Calculated properties

crystal	symmetry	theory	magnetization M [μB per atom]
CdGeI3	P-31m	r²SCAN+D4	0.00
CsAs<sub>4</sub>O<sub>6</sub>I	P6/mmm, #191	vdW-DF3-opt2	0.00
MgZrCu2Sn2	P-4m2	DFT (r2SCAN)	0.00
ScCo4B4	I41/acd	DFT (r2SCAN)	0.25
LaBSe<sub>3</sub>	P2<sub>1</sub>/c, #14	r²SCAN+rVV10	0.00
BaLiSb	P-62m, #189	DFT (r2SCAN)	0.00
RbInCl2F2	P4/mmm	r²SCAN+rVV10	0.00
Y<sub>3</sub>O<sub>4</sub>I	Cmcm, #63	DFT (r2SCAN)	0.00